Computed values

* monoclinic aluminum niobate (110)/cubic lead sulfide (110), fit 4: r2SCAN+rVV10 separation work 0.874 J/m2, shortest distance across the interface 2.34 Å, potential step due to the interface dipole 0.895 eV
* Pa-3 MgTe2(100) on R-3c Al2O3(01-12): r2SCAN+rVV10 separation work 0.741 J/m2, shortest distance across the interface 2.07 Å, potential step due to the interface dipole 1.25 eV
* Cmc21 Cs2Se3(110) on F-43m InP(111)B, fit 2: r2SCAN+rVV10 separation work 0.863 J/m2, shortest distance across the interface 2.29 Å, potential step due to the interface dipole -0.995 eV
* bcc niobium(110)/rhombohedral gallium borate (10-11): r2SCAN+rVV10 (remark: this method failed a lab check: work of separation) separation work 2.37 J/m2
* tetragonal praseodymium oxybromide (001)/hexagonal tungsten diselenide (0001): r2SCAN+rVV10 separation work 0.245 J/m2, shortest distance across the interface 3.72 Å, potential step due to the interface dipole -0.0790 eV
* cubic cadmium telluride (110)/orthorhombic Ag2BaSnS4(001): r2SCAN+rVV10 separation work 0.319 J/m2, shortest distance across the interface 2.70 Å, potential step due to the interface dipole -0.0219 eV
* orthorhombic iron diselenide (010)/cubic ScNiSb(110): r2SCAN+rVV10 separation work 1.71 J/m2, shortest distance across the interface 2.36 Å, potential step due to the interface dipole 1.01 eV
* Td-TaIrTe4(001)/fcc copper(111), fit 2: r2SCAN+rVV10 separation work 1.10 J/m2, shortest distance across the interface 2.57 Å, work function difference (TaIrTe4 minus Cu) -0.306 eV